Simulation summary

Ti-V-Co compound TiV2Co9 (No. 123) / r²SCAN / quadrupole coupling size (V): 0.065 MHz / highest NQR line (V): 0.014 MHz
Ca2LiAtO6 (No. 148) / r²SCAN / quadrupole coupling size (O): 8.14 MHz / highest NQR line (O): 2.44 MHz
Cs2LiGaAs2 (cesium lithium gallium arsenide) (No. 72) / r2SCAN+rVV10 / quadrupole coupling size (Li): 0.128 MHz / highest NQR line (Li): 0.065 MHz / field gradient Vzz (Ga): -0.67 ×10²¹ V/m² / field gradient's asymmetry (Ga): 0.60 / quadrupole coupling size (Ga): 2.75 MHz / highest NQR line (Ga): 1.46 MHz
V6Ge2B (No. 189) / r²SCAN / quadrupole coupling size (B): 0.110 MHz / highest NQR line (B): 0.055 MHz
Sr2Au4GeSi3 (P-4m2) / r²SCAN / quadrupole coupling size (Ge): 42.3 MHz / highest NQR line (Ge): 7.05 MHz
NiRbPS4 (No. 140) / r2SCAN+rVV10 / quadrupole coupling size (Ni): 75.7 MHz / highest NQR line (Ni): 37.9 MHz / field gradient Vzz (P): -0.91 ×10²¹ V/m² / field gradient's asymmetry (P): 0.00 / field gradient Vzz (S): 15.8 ×10²¹ V/m² / field gradient's asymmetry (S): 0.71
Ba2ZnHfTe5 (barium zinc hafnium telluride) (No. 36) / r2SCAN+rVV10 / quadrupole coupling size (Hf): 1076 MHz / highest NQR line (Hf): 230 MHz
LaGaI4 (lanthanum gallium iodide) (No. 12) / r2SCAN+rVV10 / quadrupole coupling size (Ga): 6.63 MHz / highest NQR line (Ga): 3.34 MHz
CsLiPbSe2 (cesium lithium lead selenide) (No. 12) / r2SCAN+rVV10 / quadrupole coupling size (Li): 0.044 MHz / highest NQR line (Li): 0.025 MHz / field gradient Vzz (Pb): -24.7 ×10²¹ V/m² / field gradient's asymmetry (Pb): 0.26
Ti3VS6 (titanium vanadium sulfide) (No. 148) / r²SCAN / quadrupole coupling size (S): 2.81 MHz / highest NQR line (S): 1.53 MHz
Hg5O4Cl2 (No. 72) / r²SCAN / quadrupole coupling size (Cl): 4.85 MHz / highest NQR line (Cl): 2.58 MHz
Mg-Pd-Ag compound Mg3Pd2Ag3 (No. 189) / r²SCAN / quadrupole coupling size (Pd): 25.0 MHz / highest NQR line (Pd): 7.50 MHz / field gradient Vzz (Ag): 4.75 ×10²¹ V/m² / field gradient's asymmetry (Ag): 0.24
Ni-Zr-In compound Ni2ZrIn (No. 51) / r²SCAN / quadrupole coupling size (In): 117 MHz / highest NQR line (In): 19.4 MHz
PdRb2BrCl3 (No. 38) / r2SCAN+rVV10 / quadrupole coupling size (Br): 296 MHz / highest NQR line (Br): 148 MHz
BaBiAs (barium bismuth arsenide) (No. 11) / r2SCAN+rVV10 / quadrupole coupling size (Bi): 861 MHz / highest NQR line (Bi): 143 MHz / field gradient Vzz (As): 26.3 ×10²¹ V/m² / field gradient's asymmetry (As): 0.47 / quadrupole coupling size (As): 198 MHz / highest NQR line (As): 102 MHz
Cs2NaTi3F12 (cesium sodium titanium fluoride) (No. 166) / r2SCAN+U / quadrupole coupling size (Na): 1.93 MHz / highest NQR line (Na): 0.966 MHz / field gradient Vzz (Ti): 2.89 ×10²¹ V/m² / field gradient's asymmetry (Ti): 0.29 / quadrupole coupling size (Ti): 17.2 MHz / highest NQR line (Ti): 3.66 MHz
ZnRbBP2O8 (No. 2) / r²SCAN / quadrupole coupling size (Zn): 3.81 MHz / highest NQR line (Zn): 1.06 MHz / field gradient Vzz (B): 0.135 ×10²¹ V/m² / field gradient's asymmetry (B): 0.56 / quadrupole coupling size (B): 0.132 MHz / highest NQR line (B): 0.069 MHz
Hf-Ta-Mo compound HfTaMo (No. 74) / r²SCAN / quadrupole coupling size (Ta): 339 MHz / highest NQR line (Ta): 71.7 MHz / field gradient Vzz (Mo): 5.25 ×10²¹ V/m² / field gradient's asymmetry (Mo): 0.27 / quadrupole coupling size (Mo): 2.79 MHz / highest NQR line (Mo): 0.827 MHz
SrPdAgGe2 (strontium palladium silver germanide) (No. 119) / r²SCAN / quadrupole coupling size (Ge): 25.6 MHz / highest NQR line (Ge): 4.27 MHz
NaAlGe (sodium aluminum germanide) (No. 129) / r²SCAN / quadrupole coupling size (Al): 1.14 MHz / highest NQR line (Al): 0.341 MHz / field gradient Vzz (Ge): -0.84 ×10²¹ V/m² / field gradient's asymmetry (Ge): 0.00 / quadrupole coupling size (Ge): 3.96 MHz / highest NQR line (Ge): 0.660 MHz
KCaLaCl6 (potassium calcium lanthanum chloride) (No. 163) / r2SCAN+rVV10 / quadrupole coupling size (Ca): 0.393 MHz / highest NQR line (Ca): 0.084 MHz / field gradient Vzz (La): 4.51 ×10²¹ V/m² / field gradient's asymmetry (La): 0.00 / quadrupole coupling size (La): 22.5 MHz / highest NQR line (La): 4.81 MHz
CrNiPt3 (Cmcm) / r²SCAN / quadrupole coupling size (Ni): 13.4 MHz / highest NQR line (Ni): 7.65 MHz
TaCs2SeBr5 (No. 107) / r2SCAN+rVV10 / quadrupole coupling size (Ta): 1550 MHz / highest NQR line (Ta): 332 MHz / field gradient Vzz (Se): -12.5 ×10²¹ V/m² / field gradient's asymmetry (Se): 0.00
Ti-Pd-Cu compound TiPd2Cu (No. 123) / r²SCAN / quadrupole coupling size (Pd): 77.3 MHz / highest NQR line (Pd): 23.2 MHz / field gradient Vzz (Cu): 5.33 ×10²¹ V/m² / field gradient's asymmetry (Cu): 0.00 / quadrupole coupling size (Cu): 28.3 MHz / highest NQR line (Cu): 14.2 MHz
LiPaNpO6 (lithium protactinium neptunium oxide) (No. 163) / r²SCAN / quadrupole coupling size (O): 1.78 MHz / highest NQR line (O): 0.502 MHz
KAlSiO4 (P31c) / r²SCAN / quadrupole coupling size (Al): 1.44 MHz / highest NQR line (Al): 0.433 MHz / field gradient Vzz (Si): 0.40 ×10²¹ V/m² / field gradient's asymmetry (Si): 0.00
Cs-Rb-Tl-Bi compound CsRb2TlBi2 (No. 72) / r2SCAN+rVV10 / quadrupole coupling size (Rb): 15.4 MHz / highest NQR line (Rb): 7.90 MHz / field gradient Vzz (Tl): 1.79 ×10²¹ V/m² / field gradient's asymmetry (Tl): 0.87 / field gradient Vzz (Bi): -70.5 ×10²¹ V/m² / field gradient's asymmetry (Bi): 0.30
BaAlGe (barium aluminum germanide) (No. 194) / r²SCAN / quadrupole coupling size (Ge): 3.79 MHz / highest NQR line (Ge): 0.632 MHz
chalcopyrite ZnGeAs2 / r²SCAN / quadrupole coupling size (Ge): 0.899 MHz / highest NQR line (Ge): 0.150 MHz / field gradient Vzz (As): -18.1 ×10²¹ V/m² / field gradient's asymmetry (As): 0.72 / quadrupole coupling size (As): 136 MHz / highest NQR line (As): 73.7 MHz
Ca-Mg-Zn compound Ca3Mg2Zn2 (No. 12) / r²SCAN / quadrupole coupling size (Zn): 4.35 MHz / highest NQR line (Zn): 1.17 MHz
Mg2TiO5B (No. 55) / r2SCAN+U / quadrupole coupling size (B): 2.74 MHz / highest NQR line (B): 1.37 MHz
BaSr2CaS4 (barium strontium calcium sulfide) (No. 10) / r2SCAN+rVV10 / quadrupole coupling size (Ca): 0.349 MHz / highest NQR line (Ca): 0.073 MHz